First-principles data

In experiments on Mg3Sb2 (P-3m1), the ionisation energy is 3.8 eV (photoemission threshold). We ran DFT-HSE06 on the (10-11) surface of Mg3Sb2 (P-3m1) (ending in Mg over Sb, from the bulk band edges) and found that its IP is 3.81 eV.

When a (100)-oriented SmTiO3Cl surface (C2/m) (O-terminated, with TiCl beneath, from the bulk band edges) is calculated with DFT-r2SCAN (remark: 4f levels left out), the IP is 7.89 eV.

We ran DFT-HSE06 on a (10-10)-oriented BaAg2MnV2O8 surface (P-3) (terminated by O (out of AgVO2), with AgVO (out of AgVO2) and O beneath, from the bulk band edges) and found that its IP is 6.92 eV.

When a (110)-oriented zinc blende magnesium selenide surface (MgSe-terminated, with MgSe beneath, from the bulk band edges) is calculated with r2SCAN+rVV10, the IP is 6.58 eV.

When the (100) surface of Ba2PtHfO6 (Fm-3m) (ending in PtHfO4 over Ba2O2, from the bulk band edges) is calculated with DFT-r2SCAN, the IP is 5.74 eV.

When a (101)-oriented perovskite Mn2CrSbO6 surface (O-terminated, with O, O and Mn2CrSb beneath, from the bulk band edges) is calculated with r2SCAN+U, the IP is 6.04 eV.

We ran DFT-HSE06 on the (010) surface of Mg3ZnO4 (Pmmm) (ending in MgZnO2 over Mg2O2, from the bulk band edges) and found that its IP is 5.84 eV.

When the (101) surface of Nd2Te3 (dineodymium tritelluride) (Pnma) (Te-terminated, with Te and Te beneath, from the bulk band edges) is calculated with DFT-HSE06 (remark: 4f levels left out), the IP is 5.54 eV.

When a (111)-oriented half-Heusler titanium nickel stannide surface (F-43m) (Sn-terminated, with Ni beneath, from the bulk band edges) is calculated with DFT-r2SCAN, the IP is 4.41 eV.

We ran DFT-HSE06 on the (010) surface of ZnSeO3 (zinc selenite) (Pbca) (O-terminated, with Se beneath, from the bulk band edges) and found that its IP is 7.34 eV.

We ran DFT-HSE06 on a (110)-oriented Ca3CuIrO6 surface (C2/c) (CaO-terminated, with O beneath, from the bulk band edges) and found that its IP is 4.56 eV.

We ran DFT-HSE06 on a (100)-oriented Cs4PbO4 surface (P2_1/c) (CsO-terminated, with Cs beneath, from the bulk band edges) and found that its IP is 4.24 eV.

We ran DFT-r2SCAN on a (010)-oriented BaSr3Zr4O12 surface (Pm) (terminated by 2 O, with 2 Zr beneath, from the bulk band edges) and found that its IP is 5.80 eV.

We ran DFT-r2SCAN on a (001)-oriented Ti3TaO8 surface (P2) (terminated by 2 O, with Ti and Ta beneath, from the bulk band edges) and found that its IP is 4.34 eV.

When a (110)-oriented cubic antiperovskite Ca3GeO surface (Pm-3m) (terminated by a half-occupied layer of Ca, with CaGeO beneath, from the bulk band edges) is calculated with DFT-HSE06 (remark: The ionisation energy lies outside the usual range, so it may be wrong), the IP is 1.67 eV.

When the (11-1) surface of tilasite (CaMg(AsO4)F) (Ca-terminated, with O beneath, from the bulk band edges) is calculated with DFT-r2SCAN, the IP is 6.43 eV.